Calculated properties

Compound; Symmetry; System; Theory; Remark; Net spin moment of the cell [μB]; Largest spin moment on one atom [μB]
zinc-blende AlAs; F-43m; Se substituting for As, 1 in 16; PBE; doubtful; 0.183; 0.003
zinc-blende BP; F-43m; neutral B interstitial, 54-atom cell; PBE; doubtful; 0.259; 0.014
GeSi5C5Sn; R3; point defect P_{Si} (site 2 of 3), 1 in 10; PBE; doubtful; 0.099; 0.016
In4AlP5; Cm; point defect Pb_{In} (site 2 of 4), 1 in 12; PBE; doubtful; 0.200; 0.041
TiSnS3Se; P3m1; neutral Sn interstitial, 24-atom cell; PBE+D3(BJ); doubtful: the moment doesn't fit the electron count, so bands are partly filled on this k-mesh; 0.868; 0.184
cubic Y2O3; Ia-3; neutral Y vacancy (site 2 of 2), 40-atom cell; r²SCAN+D3(BJ); -; 3; 0.377
B4 MgO; -; neutral point defect V_{Mg}, 36-atom cell; PBEsol; -; 2; 0.317
Na2H6SeSO10; P1; point defect Pb_{Na} (site 1 of 2), 1 in 4; PBEsol+D3(BJ); -; 1; 0.368